Computed values

K3Tb2DySe6 (C2/m) by r2SCAN+rVV10 => enthalpy of formation -2.06 eV per atom
Ti2Ru (I4/mmm) by r2SCAN => enthalpy of formation -0.56 eV per atom
SnAg2LaSe4 (P2/m) by r2SCAN+rVV10 => enthalpy of formation -0.87 eV per atom
InPtSr6Ba2 (Fm-3m) by r2SCAN => enthalpy of formation -0.30 eV per atom
Cu2ThSrSi2 (P-3m1) by r2SCAN => enthalpy of formation -0.57 eV per atom
IrCoAsO6 (P-31c) by r2SCAN+U => enthalpy of formation -1.19 eV per atom
Sc2PdPt9 (P4/mmm) by r2SCAN => enthalpy of formation -0.75 eV per atom
RbF·2H2O (Pmc21) by r2SCAN+rVV10 => enthalpy of formation -1.54 eV per atom
AlAuTa (I4mm) by r2SCAN => enthalpy of formation -0.26 eV per atom
Rb2LiCmBr6 (Fm-3m) by r2SCAN+rVV10 => enthalpy of formation -1.98 eV per atom
KCmO2 (R-3m) by r2SCAN => enthalpy of formation -2.77 eV per atom
Pa2Ni3O8 (C2/m) by r2SCAN+U => enthalpy of formation -2.57 eV per atom
RuMgGe (I4mm) by r2SCAN => enthalpy of formation -0.33 eV per atom
V2ZnAl (P4/mmm) by r2SCAN => enthalpy of formation -0.27 eV per atom
TaNb2Au2 (I4/mmm) by r2SCAN => enthalpy of formation -0.18 eV per atom
La4SbP2Se (P2/m) by r2SCAN+rVV10 => enthalpy of formation -1.89 eV per atom
Zn4TiY (F-43m) by r2SCAN => enthalpy of formation -0.30 eV per atom
Cu3Sc3Sb4 (I-43d) by r2SCAN => enthalpy of formation -0.62 eV per atom
Rh5Zn6 (Immm) by r2SCAN => enthalpy of formation -0.38 eV per atom
HfMg (Pmmn) by r2SCAN => enthalpy of formation 0.03 eV per atom
SrSn2F6 (C2/c) by r2SCAN => enthalpy of formation -3.00 eV per atom
Rh6MnMo5 (Cmmm) by r2SCAN => enthalpy of formation -0.19 eV per atom
V6SiC4 (Cmcm) by r2SCAN => enthalpy of formation -0.62 eV per atom
UAu2KI8 (P-1) by r2SCAN+rVV10 => enthalpy of formation -0.70 eV per atom
Li2Mn5P4O16 (P-1) by r2SCAN+U => enthalpy of formation -2.45 eV per atom
Co7ZrLa12 (R-3) by r2SCAN => enthalpy of formation 0.03 eV per atom
K2LaNb5O15 (P4/mbm) by r2SCAN => enthalpy of formation -3.00 eV per atom
SrSnAs2O8 (P-3) by r2SCAN => enthalpy of formation -1.86 eV per atom
CuBa2PO (P21/m) by r2SCAN => enthalpy of formation -1.57 eV per atom
Al4Ag2La3 (C2/m) by r2SCAN => enthalpy of formation -0.44 eV per atom
NaVMo2O8 (C2/m) by r2SCAN+U => enthalpy of formation -2.13 eV per atom
PtFe2Sc8 (C2/m) by r2SCAN => enthalpy of formation -0.16 eV per atom